Computed values

Compound; Symmetry; Theory; Result
YPaPt2; No. 38; r²SCAN; formation energy -1.21 eV atom⁻¹
Ba3SiO; No. 221; r2SCAN+rVV10; net magnetic moment μ 0.00 Bohr magnetons per atom
MnGe2F6; P42/m; r2SCAN+U; formation energy -2.44 eV atom⁻¹
Mg3FeO4; P-1; r2SCAN+U; crystallographic density D_x 4.19 g/cm3